ωB97M-V//r2SCAN+rVV10 run on amorphous SiO2 with 4.1 OH per nm², Mo(C6H6)2 adsorbed on a full inhibitor layer of (dimethylamino)trimethylsilane (bound by SiMe3(NMe2) + H* → SiC3H9* + C2H7N; 2.8 per nm²), less one molecule per cell,, 1.45 nm² cell (remark: not checked against measurements; a structure isn't fully relaxed; one patch of a glass that a learned potential made; the slab has a lower form) finished: non-dissociative adsorption energy (negative if bound) = -0.80 eV